compound & space group & functional & energy separation ΔE to the next valence band [eV] \\
\hline
PbPo & Fm-3m & r2SCAN+rVV10 & 0.65 \\